First-principles data

According to DFT (r2SCAN), Sb atom migration along the coincidence-matched Rh(111)/TiN(111) heterointerface with Ti-terminated TiN (16:13 supercell match, relative rotation 13.9°, with the strain (-0.4% and -0.4%) applied to TiN) (remark: this method missed its lab check; an idealized interface) has an Em of the substitutional Sb–Rh vacancy pair along [-101] of 1.91 eV and an Em of the substitutional Sb–Rh vacancy pair along [1-21] of 1.91 eV.
According to RPBE//rev-vdW-DF2, the reaction Mo(PF3)2* → Mo(PF3)* + PF3* on Mo/Si-terminated tetragonal MoSi2(110) (remark: this method puts whole depositions too far uphill; a ligand is bound by another atom than usual) has an energy of reaction with all species adsorbed separately of -0.21 eV.
According to r²SCAN ΔSCF on r²SCAN+rVV10 geometries, a C atom (bonded to 3 H and C; one of 2 alike) of intact adsorbed acetylacetone (enol) on dried non-crystalline SiO2 with strained, surface-exposed Si and free OH at an areal density of 1.4 nm⁻² (surface concentration Γ = 0.69 nm⁻²) (remark: not checked against measurements; one small patch, and a learned potential made the glass; the surface is metastable, as it has a lower form; at best metastable, as a reacted form is lower) has a C 1s core-level shift relative to C bonded to 3 H and C in gas-phase Hacac, averaged over 2 such atoms of 0.28 eV, an initial-state part of the C 1s shift (relative to C bonded to 3 H and C in gaseous Hacac, a mean over 2 such atoms) of 1.05 eV and a final-state (screening) part of the C 1s shift (relative to C bonded to 3 H and C in gaseous Hacac, a mean over 2 such atoms) of -0.77 eV.
At the ωB97M-V//r²SCAN+rVV10 level, the reaction Ga(C2H5)2* + F* → Ga vacancy + GaF(C2H5)2(g) at a top Ga atom (originally bonded to 6 F) on sixfold-coordinated site on GaF3(01-12) (2.01 nm² supercell) (remark: not checked against measurements; a state may be metastable) shows an energy to desorb the etch product of 2.69 eV.
According to ωB97M-V//ωB97X-D3(BJ), the homogeneous gas-phase protolytic reaction between GeCl4 and CH3CH2OH producing GeCl3OCH2CH3 and HCl has a reaction enthalpy ΔHr (298 K) of 13.5 kJ/mol, a free enthalpy of reaction ΔrG at 100 °C and 1 bar of 17.0 kJ/mol, a free enthalpy of reaction ΔrG at 200 °C and 1 bar of 18.6 kJ/mol, a free enthalpy of reaction ΔrG at 300 °C and 1 bar of 20.3 kJ/mol and a free enthalpy of reaction ΔrG at 400 °C and 1 bar of 22.0 kJ/mol.
According to LAK on r²SCAN geometries, heavily magnesium-doped BAs (F-43m, 1.1×10²¹ dopant atoms/cm³ on 3.12% of the boron sites) (periodically doped with neutral impurities, r2SCAN cell parameters from before doping, excluding SOC) (remark: not checked against measurements) has a Fermi energy measured down from the top of the valence band in the dopant-free host with as many holes and a uniform neutralizing background of 0.385 eV.
At the CCSD(T)//ωB97X-D3(BJ) level, the gas-phase DEA pathway of SnF4(PH3) with SnF4⁻ as the ionic fragment and PH3 as the neutral fragment (remark: not checked against measurements) shows a reaction threshold energy from thermochemistry at 0 K of -1.82 eV.
At the r²SCAN+rVV10 level, a 4-atom magnesium cluster supported on clean CoSi2(111) with Si-Co-Si trilayer termination (putative global minimum, unreacted with the surface) (remark: this method missed its lab check) shows a cluster binding energy per atom vs. separated adatoms on the surface (positive = bound) of -0.40 eV, an energy cost of splitting off one atom as an isolated adatom of -0.75 eV, an E_f/atom, referenced to the bulk metal of -0.99 eV, a per-atom atomization energy of the supported cluster, to free atoms and the bare surface of 2.81 eV and an energy cost of dividing into two surface-bound clusters with 2 and 2 atoms of -0.91 eV.
According to ωB97M-V//ωB97X-D3(BJ) (ωB97X-V for some structures), the gas-phase ligand exchange WH3(O)F + SiH4 → WH4(O) + SiH3F has an Eckart transmission coefficient for the highest-energy transition state at 100 °C of 1, an Eckart transmission coefficient for the highest-energy transition state at 200 °C of 1, an Eckart transmission coefficient for the highest-energy transition state at 300 °C of 1 and an Eckart transmission coefficient for the highest-energy transition state at 400 °C of 1.
At the PBEsol ΔSCF on r²SCAN+rVV10 geometries level, a C atom (bonded to H and 2 C, and to Ru of the surface; one of 4 alike) of intact adsorbed CpH on pristine RuAl (110) facet (surface concentration Γ = 1.00 nm⁻²) (remark: not checked against measurements) shows a core-level C 1s binding-energy shift (relative to C bonded to H and 2 C in gaseous CpH, a mean over 4 such atoms, after adding the adsorbate-free surface's work function) of -1.62 eV.
At the harmonic transition-state theory on rev-vdW-DF2 level, SiH3Cl* dissociating into SiH2Cl* and H* on Ru/Si-terminated RuSi (CsCl type) (110) precovered with 3.1 PF3 per square nanometre (supercell area of 0.97 nm²) (remark: this method missed its lab check on clean surfaces' barriers; it may split as it lands) shows a log₁₀ of the forward rate constant kf (s⁻¹) at 200 °C of 11.1, a log₁₀ of the forward rate constant kf (s⁻¹) at 300 °C of 11.4 and a log₁₀ of the forward rate constant kf (s⁻¹) at 400 °C of 11.7.
At the optB88-vdW//rev-vdW-DF2 level, the Langmuir–Hinshelwood step CH3OH* + O* → CH3O* + OH* on the (0001) surface of Ru precovered with 5.9 O per nm² (supercell area of 1.02 nm²) (remark: not checked against measurements) shows an energy of reaction with all species adsorbed separately of 0.33 eV.